Calculated properties

Calculations on AgCuZn2Au2Si2Te8 in P1 with r2SCAN yield a bulk modulus K of 52 GPa.
Calculations on RuGe (ruthenium germanide) in Pm-3m with r2SCAN yield a bulk modulus K of 234 GPa.
With r2SCAN, we obtain for Pb$_7$Mn$_2$Si$_6$O$_{21}$ in P-1 a bulk modulus K of 52 GPa.
Calculations on Ta$_7$Re$_4$B$_4$ (tantalum rhenium boride) in Immm with r2SCAN yield a bulk modulus K of 306 GPa.